DFT results

We ran DFT-r2SCAN on the (100) surface plane of In₅Ni₂Zr (I4/mmm, no. 139) (8.6 Å thick) and found that its density of states within about 0.2 eV of the Fermi level is 0.605 states/eV per atom.

We ran WC on neutral Vac_Cl (site 2 of 2) in Rb₄HCl₂Br (P2/m, no. 10) (32-atom host supercell, chemical potentials taken from the elemental phases) (remark: doubtful: it includes the strain energy of another functional's geometry) and found that its formation energy is 5.1 eV.

When Ga₄In₅Zn (C2/m, no. 12) is calculated with DFT-HSE06, the calculated band gap is 0.0 eV.

When neutral Inᵢ in PbIn₂CaCl₆ (R3, no. 146) (30-atom host supercell, chemical potentials taken from the elemental phases) is calculated with DFT-PBEsol, the formation energy is 1.2 eV.

We ran DFT-HSE06 on the (110) surface plane of L21 GaCo₂Nb (6.2 Å thick) and found that its density of states within about 0.2 eV of the Fermi level is 0.394 states/eV per atom and its spin polarisation near the Fermi level is 43.50 %.

We ran DFT-r2SCAN on Ga₆CdN₂P₅ (C2, no. 5) (intermediate pair) and found that its lattice constant a is 5.196 Å, its lattice constant b is 37.18 Å, its lattice constant c is 5.197 Å and its shortest distance between the two Cd atoms is 5.114 Å.

We ran HSE06+D3(BJ) on Ga₅InS₆ (P3m1, no. 156) and found that its calculated widest gap near the Fermi level is 2.215 eV and its calculated gap between filled and empty levels is 2.215 eV.

We ran DFT-PBEsol on the (0001) surface plane of Rh₄FeSi₂ (R3̄m, no. 166) (6.6 Å thick) and found that its mean distance to the nearest neighbour is 2.428 Å, its distance between the film's outermost nuclei is 4.788 Å and its shortest distance between two atoms is 2.394 Å.

We ran DFT-r2SCAN on ZnCd3Ge4N8 (P1) and found that its volume is 13 Å³/atom.

When a film with its surfaces parallel to the (110) planes of RhFe₂Ti (t ≈ 8 Å, outermost Fe atoms replaced with Os) is calculated with BLYP, the net magnetic moment is 0.7 μB/atom.

We ran DFT-PBEsol on a (001) film of SrNi2Ga2 (about 9 Å thick (on the ordered crystal's own axes), with Pt for the outermost Ni) and found that its density of states within about 0.2 eV of the Fermi level is 0.560 states/eV per atom.

When Y substituting for Ca in CaBiO2I (I4mm) (1 in 5) is calculated with DFT-PBEsol, the calculated widest gap near the Fermi level is 2.046 eV and the calculated gap between filled and empty levels is 0.000 eV.

When the (100) surface plane of MgRbSb (P4/nmm, no. 129) (7.3 Å thick) is calculated with WC (remark: doubtful: it includes the strain energy of another functional's geometry), the surface energy is 0.5 J/m2.

When Te substituting for Bi (site 1 of 2) in NaScBi2O6 (R3) (1 in 8) is calculated with DFT-r2SCAN (remark: doubtful), the substitution energy is -0.5 eV.

When MgCa₄Te₅ (Immm, no. 71) is calculated with DFT-r2SCAN, the bulk modulus is 42 GPa.

We ran mBEEF on the (100) surface plane of SnAgBaNaSe₄ (I4̄, no. 82) (14.8 Å thick) (remark: doubtful: it includes the strain energy of another functional's geometry) and found that its surface energy is 0.2 J/m2.

When a neutral Mn-on-Rh antisite in MgMnRh2 (P4/mmm) (32-atom cell, from the pure elements) is calculated with PET-OMat-S (machine-learned potential), the formation energy is 1.2 eV.

When ordered Mg₀.₅Cd₀.₂₅Zn₀.₂₅Se (P3m1, no. 156) is calculated with DFT-PBEsol, the elastic constant C13 is 36.13 GPa, the elastic constant C33 is 86.48 GPa, the elastic constant C44 is 14.05 GPa, the Poisson's ratio (Hill average) is 0.355, the longitudinal speed of sound in a polycrystal is 4.101 km/s and the transverse speed of sound in a polycrystal is 1.945 km/s.

We ran SevenNet-0 (machine-learned potential) on RhFe₄Ti₅ (P4/mmm, no. 123) and found that its shear modulus (Hill average) is 20.88 GPa, its Young's modulus (Hill average) is 60.30 GPa, its elastic constant C11 is 252.0 GPa, its elastic constant C12 is 139.8 GPa, its elastic constant C13 is 148.6 GPa and its elastic constant C33 is 244.1 GPa.

We ran PBEsol+D3 on B₄As₃P (P6₃mc, no. 186) and found that its calculated band gap is 0.9 eV.

We ran DFT-r2SCAN on F_O (site 4 of 6) in NbAlO₄ (P2, no. 3) (on 1 of 24 sublattice sites) and found that its lattice constant a is 5.954 Å, its lattice constant b is 5.395 Å, its lattice constant c is 9.678 Å, its mean distance from the doped site to its 2 nearest neighbours is 1.941 Å and its change in volume per atom is 2.273 %.

When neutral Zr_Al in AlRuZr (P31m, no. 157) (27-atom host supercell, chemical potentials taken from the elemental phases) is calculated with DFT-PBEsol, the formation energy is 1.0 eV.

We ran rVV10 on a sheet of HfZr4Se10 (C2/m) (2 layers) and found that its hole mass (harmonic mean over directions) is 0.185 m_e.

We ran DFT-r2SCAN on CoTa₂Si₂ (C2/m, no. 12) and found that its density of states within about 0.4 eV of the Fermi level is 0.479 states/eV per atom.